At the r²SCAN level, Cr₃Cu₂S₈Ta [#6] shows a Cr spin moment magnitude (with SOC) of 2.63 μ_B.
At the r²SCAN level, AlBiPd₆ [#123] shows a dNN(Pd–Al) of 2.72 Å, a Pd–Pd nearest-neighbor distance of 2.72 Å and a dNN(Pd–Bi) of 2.83 Å.
At the r²SCAN+rVV10 level, BrORb₃ [#62] shows an energy separation between the two highest valence bands of 0.00 eV.
At the r²SCAN level, B₉NZn [#166] shows an average electron effective mass of 0.29 m_e.
According to r²SCAN+U+rVV10, Cl₉Fe₂Rb₃ [#164] has a mh* (ab plane) of 2.2 m_e and a hole mass parallel to the c-axis of 3.5 m_e.
According to r²SCAN+rVV10, AuPS₂ [#6] has a linear pressure coefficient of Eg of -5.9 meV/GPa, a calculated volumetric deformation potential of the energy gap of 0.14 eV, a calculated logarithmic volume derivative of the minimum direct bandgap of -0.24 eV and a bulk modulus of elasticity of 23.7 GPa.
According to r²SCAN, In₂Mg₄Sn₃ [#2] has an interband ε2 at 0.5 eV of 176, an interband ε2 at 0.75 eV of 111, an interband ε2 at 1 eV of 74, an interband ε2 at 1.25 eV of 50, an interband ε2 at 1.5 eV of 39 and an interband ε2 at 2 eV of 23.
At the HSE06 level, Ca₂Fe₇MnO₂₄Sr₆ [#35] shows a calculated bandgap Eg for a single spin orientation of 1.75 eV.
At the r²SCAN level, AlCo₂Ta₂ [#127] shows a dNN(Ta–Co) of 2.48 Å and a dNN(Co–Al) of 2.69 Å.
At the r²SCAN shifted to the HSE06 gap level, Al₂Ca₂O₉Sn₂ [#60] shows a refractive index along the a axis at 589 nm of 1.81, a refractive index along the b axis at 589 nm of 1.83 and a refractive index along the c axis at 589 nm of 1.79.
At the r²SCAN level, Na2CaRuO4 [Imma] shows a ΔHf of -1.9 eV/atom.
At the r²SCAN+rVV10 level, C16H16ClMnN2O3 [P21] shows an electric field gradient (EFG) Vzz at manganese nuclei of 2.11 ×10²¹ V/m², a ηQ(Mn) of 0.63, a Mn quadrupolar coupling constant CQ (absolute value) of 16.9 MHz, a Mn NQR frequency ν_NQR (highest line) of 4.74 MHz, an electric field gradient (EFG) Vzz at chlorine nuclei of 5.97 ×10²¹ V/m² and a ηQ(Cl) of 0.18.
At the r²SCAN level, As₂BaNbRh [#119] (remark: metallic, and in good metals electrons carry most of the heat) shows a bulk/shear modulus ratio of 3.63, a longitudinal elastic wave velocity (vl) of 3.85 km/s, a transverse acoustic velocity of 1.73 km/s, a Debye velocity of 1.95 km/s, a Debye temperature of 204 K and a lower limit of lattice thermal conductivity of 0.50 W m⁻¹ K⁻¹.
According to r²SCAN+U, Fr₂O₄Pu [#139] has an average volume per atom of 22 A^3/atom.
According to HSE06, Cr₂F₁₁KRa₂ [#139] has a calculated bandgap energy of 5.8 eV.
At the r²SCAN level, LaMg₉Ni₃ [#12] shows a reflection dip wavelength λ_dip of 720 nm and a dip reflectance of 61 %.
At the r²SCAN level, PdIrO4 [I41md] shows a net magnetization of 0.0 μ_B/atom.
At the r²SCAN level, Bi₂CuO₄ [#108] shows a bulk modulus B of 48 GPa.
According to r²SCAN+U, Ca₂CoO₆Po [#14] has an average volume per atom of 12 A^3/atom.
According to r²SCAN, CuFe₄Nb [#216] has a PDOS(EF) of niobium 4d orbitals per eV per atom of Nb of 0.83, a PDOS(EF) of iron 3d orbitals per eV per atom of Fe of 1.15 and a PDOS(EF) of copper 3d orbitals per eV per atom of Cu of 0.32.
At the r²SCAN level, KAuO2 [Pmmm] shows a calculated smallest valence-to-conduction band separation at the same k-point of 2.01 eV and a calculated band gap in the presence of spin-orbit coupling of 1.59 eV.
According to r²SCAN+rVV10, K2CaCdSb2 [P-4m2] has a mean Bader charge on potassium atoms of 0.76 e, a mean Bader charge on calcium atoms of 1.35 e, a mean Bader charge on cadmium atoms of 0.09 e and a mean Bader charge on antimony atoms of -1.48 e.
According to r²SCAN, MgTi [#67] has a ΔHf of 0.0 eV/atom.
At the HSE06 level, Cu₂Se₂SnTe₂Zn [#42] shows a calculated smallest valence-to-conduction band separation at the same k-point of 0.37 eV, a calculated band gap in the presence of spin-orbit coupling of 0.17 eV and a calculated lowest direct energy gap with spin–orbit effects of 0.27 eV.
At the r²SCAN level, BHNa₂O₃ [#62] shows a 1s-projected electron count per H site in the occupied bands of 0.4, a normalized first moment of the occupied H 1s projected density of states about the VBM of -6.79 eV, a 2p-projected electron count per B site in the occupied bands of 1.1, a normalized first moment of the occupied B 2p projected density of states about the VBM of -3.97 eV, a 2p-projected electron count per O site in the occupied bands of 5.1 and a normalized first moment of the occupied O 2p projected density of states about the VBM of -2.52 eV.
At the r²SCAN level, SrPd2Sn2 [C2/m] (remark: metallic, and in good metals electrons carry most of the heat) shows a bulk/shear modulus ratio of 3.68, a longitudinal elastic wave velocity (vl) of 3.57 km/s, a transverse acoustic velocity of 1.59 km/s, a Debye velocity of 1.80 km/s, a Debye temperature of 186 K and a lower limit of lattice thermal conductivity of 0.45 W m⁻¹ K⁻¹.
At the r²SCAN+rVV10 level, AuCuSe₄Sn₂ [#42] shows a resistivity–mean free path product along the worst axis of 48.6 ×10⁻¹⁶ Ω m².
At the r²SCAN level, La3Co2 [R-3c] shows an optical absorption per unit volume of a small spherical particle in water between 400 and 700 nm of 13 μm²/μm³ and an optical absorption per unit volume of a small spherical particle in water between 700 and 1350 nm of 4.2 μm²/μm³.
According to r²SCAN, ScY₄Zn₅ [#123] has a PDOS(EF) of yttrium 4d orbitals per eV per atom of Y of 1.43, a PDOS(EF) of scandium 3d orbitals per eV per atom of Sc of 1.34 and a PDOS(EF) of zinc 3d orbitals per eV per atom of Zn of 0.023.
At the r²SCAN level, O₂Sr [#139] shows a bulk modulus B of 87 GPa.
At the r²SCAN level, AgGdTl [#187] shows a D(EF) with spin-orbit interaction of 0.57 per eV per atom.
At the r²SCAN+rVV10 level, Ba2CaPt4Bi3 [P-4m2] shows a D(EF) with spin-orbit interaction of 0.46 per eV per atom.